When D022 vanadium trialuminide (uniaxial [110] strain of -1.6%) is calculated with DFT-PBE (remark: doubtful), the near-Fermi-level density of states (DOS, window half-width ≈ 0.2 eV) is 0.194 states/eV per atom.